First-principles data

1. MgCl2(10-14), reaction Mg(dmae)* + Cl* + Hdmae(g) → Mg(dmae)2* + HCl(g) (dmae = 2-dimethylaminoethoxide) at a top Mg atom (originally bonded to 5 Cl), 1.56 nm² cell: rev-vdW-DF2//r²SCAN+rVV10 (remark: not checked against measurements) reaction energy of the ligand's uptake -0.39 eV
2. GaN(0001), with three F for every four top Ga atoms, reaction GaBr* + F* + HBr(g) → GaBr2* + HF(g) at a top Ga atom (originally bonded to 3 N and 3 F), 1.40 nm² cell: rev-vdW-DF2//r²SCAN+rVV10 (remark: not checked against measurements; a state may be metastable; the polar slab has an unscreened field) reaction energy of the ligand's uptake -0.57 eV